Computed values

An H that isn't a hydroxyl's at an O vacancy holding one H (charge 0; with one electron trapped on metals) in low-density amorphous InGaZnO4 (4.75 g/cm³) was studied in LAK on r2SCAN geometries (remark: not checked against measurements; a learned potential made the glass; such forms are almost never the stable ones; some sites may ionize in a larger cell), where its average isotropic ¹H hyperfine coupling constant over 12 sites equals 28 MHz, its minimum isotropic ¹H hyperfine coupling constant over 12 sites equals 2 MHz, its highest ¹H isotropic hyperfine coupling A_iso among 12 sites equals 99 MHz, its standard deviation (1σ) of the ¹H isotropic hyperfine coupling constant over 12 sites equals 35 MHz, its isotropic ¹H hyperfine coupling (mean over the 4 sites where it's bonded to 1 Ga and 1 Zn) equals 11 MHz and its isotropic ¹H hyperfine coupling (mean over the 4 sites where it's bonded to 1 In and 1 Ga) equals 30 MHz.